First-principles data

Sc in place of one Si atom in the top plane of the Si-terminated CoSi2(111) surface
functional: rev-vdW-DF2
Sc z-coordinate relative to the top atoms of the clean slab (positive towards vacuum): 0.43 angstrom
off-site relaxation distance of scandium: 0.43 angstrom
shortest d(Sc–Co): 2.50 angstrom
shortest d(Sc–Si): 2.86 angstrom
AIM atomic charge q_Sc: 1.33 e
maximal displacement magnitude among host atoms: 0.05 angstrom